formula & space group & system & functional & remark & result & expt. \\
\hline
Sr5N2Se2(110) & #12 & 9.2 Å film & LDA & - & valence band maximum below the vacuum level 3.85 eV & - \\
12H polytype of cadmium iodide & #164 & sheet, 1 layer & N12 & doubtful: it includes the strain energy of another functional's geometry & formation energy per atom -0.57 eV atom⁻¹ & - \\
YScZnIn(110) & #216 & 7.5 Å film & r²SCAN & - & workfunction 3.85 eV & - \\
In2Al3As5(010) & #8 & 8.3 Å film & HISS & - & electron affinity (EA) 3.82 eV & - \\
La2O3 (lanthanum oxide) & #167 & (0001)-oriented surface, 7.7 Å film & r²SCAN & - & electron affinity (EA) 0.62 eV & La2O3 (P-3m1): electron affinity 1.9 eV \\
Zr4Ti2BSb2 & #38 & - & vdW-DF-C09 & - & density of states within about 0.4 eV of the Fermi energy 0.551 states/eV per atom & - \\
Ge5Te6 & #12 & neutral V(Te) center (site 2 of 3), 33-atom cell, Ge-rich & PET-MAD-S 1.6 (machine-learned potential) & doubtful: it includes the strain energy of another functional's geometry & E_form 0.28 eV & - \\
Nb2V3Al & #166 & - & HSE06 & - & density of states within about 0.4 eV of the Fermi energy 0.786 states/eV per atom & - \\
ZrNbMn2 & P4/mmm & (110) surface, 6.5 Å film & PBEsol & - & workfunction 4.29 eV & - \\
Li6SnSi2F18 & #143 & - & r²SCAN0 & - & calculated VBM–CBM gap 10.03 eV & - \\
Mo2CrRuN4 & #164 & - & MACE-MPA-0 (machine-learned potential) & - & softest optical mode frequency at q = 0 (negative if unstable) 79.31 cm^-1 & - \\
wolframite-type indium vanadate & - & Ca(In) center, 1 in 4 & r²SCAN & - & a-axis lattice constant 4.775 Å; b 5.597 Å; unit-cell parameter c 5.061 Å; mean dopant–neighbour distance over the 6 closest atoms 2.358 Å; relative change in volume per atom 2.066 % & - \\